{"formula": "CH3Cl", "sg": "Cmc21, no. 36", "case": "at 3 GPa", "xc": "optB88-vdW", "minimum optical phonon frequency ω_min at the Γ point (imaginary modes negative) [cm^-1]": 112.9}
{"formula": "NaRhS2", "sg": "P-3m1, no. 164", "case": "under uniaxial strain of +2% in the [11-20] direction", "xc": "r2SCAN+D3(BJ)-ATM", "minimum optical phonon frequency ω_min at the Γ point (imaginary modes negative) [cm^-1]": 135.6, "mean high-frequency relative permittivity": 9.676, "directionally averaged long-wavelength refractive index": 3.111}
{"formula": "AlBNSb", "sg": "Pmm2, no. 25", "xc": "PBEsol", "minimum optical phonon frequency ω_min at the Γ point (imaginary modes negative) [cm^-1]": 127.9}
{"formula": "GeSY2", "sg": "I-42d, no. 122", "xc": "r2SCAN", "minimum optical phonon frequency ω_min at the Γ point (imaginary modes negative) [cm^-1]": 44.55}
{"formula": "chalcopyrite copper aluminum sulfide", "xc": "r2SCAN", "minimum optical phonon frequency ω_min at the Γ point (imaginary modes negative) [cm^-1]": 82.29, "mean high-frequency relative permittivity": 5.999, "directionally averaged long-wavelength refractive index": 2.449, "Δn (ne − no)": -0.022, "experimental value": "refractive index = 2.4 (chalcopyrite)"}
{"formula": "As2GaIn3P2", "sg": "Amm2, no. 38", "case": "[100]–[010] shear strain: +1.12%", "xc": "PBEsol", "minimum optical phonon frequency ω_min at the Γ point (imaginary modes negative) [cm^-1]": 43.60}
{"formula": "LiNi9Pd2", "sg": "P-3m1, no. 164", "case": "lattice parameters set to LiPd2Cu9 values", "xc": "PBEsol", "minimum optical phonon frequency ω_min at the Γ point (imaginary modes negative) [cm^-1]": 95.97}
{"formula": "Al4As4InP", "sg": "R3m, no. 160", "case": "under uniaxial strain of -1.5% in the [0001] direction", "xc": "r2SCAN", "minimum optical phonon frequency ω_min at the Γ point (imaginary modes negative) [cm^-1]": 42.85, "mean high-frequency relative permittivity": 8.550, "directionally averaged long-wavelength refractive index": 2.924}
{"formula": "Bi2Ge2O7", "sg": "C2/m", "case": "at 12 GPa", "xc": "r2SCAN", "minimum optical phonon frequency ω_min at the Γ point (imaginary modes negative) [cm^-1]": 78.96, "mean high-frequency relative permittivity": 4.843, "directionally averaged long-wavelength refractive index": 2.201}
{"formula": "IrNa4O4", "sg": "C2/m, no. 12", "xc": "PBEsol", "minimum optical phonon frequency ω_min at the Γ point (imaginary modes negative) [cm^-1]": 106.5}
{"formula": "La2Rh3Al", "sg": "R-3m", "xc": "PBEsol", "minimum optical phonon frequency ω_min at the Γ point (imaginary modes negative) [cm^-1]": 84.98, "phonon-induced electrical resistivity parallel to the basal plane at 300 K [μΩ cm]": 30.01, "phonon-limited electrical resistivity ρc at 300 K [μΩ cm]": 23.49, "electron-phonon coupling parameter": 0.328, "electronic MFP λe (T = 300 K) [nm]": 7.431}
{"formula": "AlGeP", "sg": "R3m", "xc": "SevenNet-0 (machine-learned potential)", "minimum optical phonon frequency ω_min at the Γ point (imaginary modes negative) [cm^-1]": 65.44}
{"formula": "Mg2PdPtSi4Sr2", "sg": "C222, no. 21", "case": "ε_biax = +1.5% in the (100) plane", "xc": "PBEsol", "minimum optical phonon frequency ω_min at the Γ point (imaginary modes negative) [cm^-1]": 80.72}
{"formula": "Mo3Nb5", "sg": "P4/mmm, no. 123", "case": "ε_biax = +1% in the (100) plane", "xc": "SevenNet-l3i5 (machine-learned potential)", "minimum optical phonon frequency ω_min at the Γ point (imaginary modes negative) [cm^-1]": 46.39}
{"formula": "Ag2BaSe2", "sg": "I41/amd, no. 141", "xc": "r2SCAN", "minimum optical phonon frequency ω_min at the Γ point (imaginary modes negative) [cm^-1]": 16.36}
{"formula": "Zr2TaNbGe2", "sg": "Immm", "case": "-3% biaxial strain in the (001) plane", "xc": "r2SCAN", "minimum optical phonon frequency ω_min at the Γ point (imaginary modes negative) [cm^-1]": 125.8}
{"formula": "Au2CdS4Si", "sg": "Pmn21, no. 31", "xc": "r2SCAN", "minimum optical phonon frequency ω_min at the Γ point (imaginary modes negative) [cm^-1]": 23.75, "mean high-frequency relative permittivity": 6.514, "directionally averaged long-wavelength refractive index": 2.552}
{"formula": "Ge4C", "sg": "R3m", "xc": "PET-OMat-S (machine-learned potential)", "minimum optical phonon frequency ω_min at the Γ point (imaginary modes negative) [cm^-1]": 48.03}
{"formula": "magnesium orthosilicate (Mg2SiO4)", "sg": "Fd-3m, no. 227", "case": "under uniaxial strain of -1.5% in the [111] direction", "xc": "r2SCAN", "minimum optical phonon frequency ω_min at the Γ point (imaginary modes negative) [cm^-1]": 214.8, "mean κ_lat (T = 300 K) [W m⁻¹ K⁻¹]": 37.70, "κ_lat ⊥ c at 300 K [W m⁻¹ K⁻¹]": 37.50, "κph ∥ c at 300 K [W m⁻¹ K⁻¹]": 38.11, "directionally averaged lattice thermal conductivity at 300 K without isotope scattering [W m⁻¹ K⁻¹]": 39.06, "experimental value": "unstrained Mg2SiO4 (forsterite, Pnma): thermal conductivity = 3.46 W/(m K) (ceramic), thermal conductivity = 3 W/(m K) (ceramic, approximate typical value), thermal conductivity = 4.8 W/(m K) (298 K, average of literature measurements, mostly 20-35 C)"}
{"formula": "HgPdZr", "sg": "P4/nmm, no. 129", "xc": "PBEsol", "minimum optical phonon frequency ω_min at the Γ point (imaginary modes negative) [cm^-1]": 60.07}
{"formula": "Ta2Co2Ir3Rh", "sg": "Fmmm", "xc": "HSE06", "minimum optical phonon frequency ω_min at the Γ point (imaginary modes negative) [cm^-1]": 71.37}
{"formula": "CoFeNi4Ta2", "sg": "Cmmm, no. 65", "xc": "r2SCAN", "minimum optical phonon frequency ω_min at the Γ point (imaginary modes negative) [cm^-1]": 88.57}
{"formula": "Ca6S8Ti", "sg": "Fm-3m, no. 225", "xc": "PBEsol", "minimum optical phonon frequency ω_min at the Γ point (imaginary modes negative) [cm^-1]": 102.7, "mean high-frequency relative permittivity": 5.843, "mean κ_lat (T = 300 K) [W m⁻¹ K⁻¹]": 5.524, "directionally averaged lattice thermal conductivity at 300 K without isotope scattering [W m⁻¹ K⁻¹]": 5.593, "directionally averaged long-wavelength refractive index": 2.417, "Δn (ne − no)": 0.000}
{"formula": "Cd4Se5Sn", "sg": "Imm2, no. 44", "xc": "PBEsol", "minimum optical phonon frequency ω_min at the Γ point (imaginary modes negative) [cm^-1]": 12.45}
{"formula": "IO6PtRb", "sg": "P312, no. 149", "xc": "PBEsol", "minimum optical phonon frequency ω_min at the Γ point (imaginary modes negative) [cm^-1]": 67.13, "mean high-frequency relative permittivity": 4.166, "directionally averaged long-wavelength refractive index": 2.041, "Δn (ne − no)": -0.628}
{"formula": "Nb4Au", "sg": "C2/m", "xc": "MACE-MPA-0 (machine-learned potential)", "minimum optical phonon frequency ω_min at the Γ point (imaginary modes negative) [cm^-1]": 66.63}
{"formula": "NbPt2Ta", "sg": "C2/m, no. 12", "case": "ε_biax = +2.4% in the (001) plane", "xc": "PBEsol", "minimum optical phonon frequency ω_min at the Γ point (imaginary modes negative) [cm^-1]": 62.00}
{"formula": "Pt2AgZn", "sg": "Pmm2", "xc": "PBEsol", "minimum optical phonon frequency ω_min at the Γ point (imaginary modes negative) [cm^-1]": 78.17, "electron-phonon coupling parameter": 0.186, "electronic MFP λe (T = 300 K) [nm]": 18.48}
{"formula": "GaIn4P3Sb2", "sg": "R3m, no. 160", "case": "at 4 GPa", "xc": "r2SCAN", "minimum optical phonon frequency ω_min at the Γ point (imaginary modes negative) [cm^-1]": 25.99}
{"formula": "CuNb4", "sg": "Fmmm, no. 69", "case": "lattice parameters set to Nb4Au values", "xc": "r2SCAN", "minimum optical phonon frequency ω_min at the Γ point (imaginary modes negative) [cm^-1]": 63.27}
{"formula": "silicon carbide (SiC)", "sg": "P3m1, no. 156", "case": "under uniaxial strain of -1.5% in the [11-20] direction", "xc": "Vashishta (force field)", "minimum optical phonon frequency ω_min at the Γ point (imaginary modes negative) [cm^-1]": 150.7}
{"formula": "CdGa4Sb4Te", "sg": "R3m, no. 160", "case": "lattice parameters set to CdGa4Bi4Te values", "xc": "r2SCAN", "minimum optical phonon frequency ω_min at the Γ point (imaginary modes negative) [cm^-1]": 30.14}